Simulation summary

When CsScO2 (P4/nmm) is calculated with AFQMC on cohesion (against r²SCAN+rVV10), the AFQMC correction to the cohesive energy is -0.22 eV atom⁻¹.